rhombohedral MnLiF3 (space group R3c) by the RPA on the rivals' mixture (on r2SCAN's orbitals) => ΔE_RPA relative to the competing phase mixture 25 meV/atom
γ-CuCl by the RPA on the rivals' mixture (on r2SCAN's orbitals) => ΔE_RPA relative to the competing phase mixture -35 meV/atom
tetragonal AlInBeSiAs4 (space group I-4) by the RPA on the rivals' mixture (on r2SCAN's orbitals) => ΔE_RPA relative to the competing phase mixture 24 meV/atom
rhombohedral SnGeTeSe (space group R3m) by the RPA on the rivals' mixture (on r2SCAN's orbitals) => ΔE_RPA relative to the competing phase mixture 56 meV/atom
cubic K2CsP (space group Fm-3m) by the RPA on the rivals' mixture (on r2SCAN's orbitals) => ΔE_RPA relative to the competing phase mixture 18 meV/atom
tetragonal WTaN (space group P4/nmm) by the RPA on the rivals' mixture (on r2SCAN's orbitals) => ΔE_RPA relative to the competing phase mixture 62 meV/atom
tetragonal ZnHg3S4 (space group I-42m) by the RPA on the rivals' mixture (on r2SCAN's orbitals) => ΔE_RPA relative to the competing phase mixture 44 meV/atom
trigonal MnNi2S3 (space group P-3m1) by the RPA on the rivals' mixture (on r2SCAN's orbitals) => ΔE_RPA relative to the competing phase mixture 29 meV/atom